CuTe2Cl [P21/c], sheet, 1 layer by PBE+D4 -> VBM depth below vacuum 5.00 eV
InTe [P63/mmc], sheet, 1 layer by r2SCAN+D3(BJ) -> VBM depth below vacuum 5.66 eV
monoclinic SnGeSSe3 [Cm, no. 8], two-dimensional crystal, 2 ML by HSE06@PBE (remark: doubtful) -> VBM depth below vacuum 6.44 eV
Ga4Al2Sb3As3 [Cm], (010) surface, 12.5 Å film by DFT-PBEsol -> VBM depth below vacuum 4.74 eV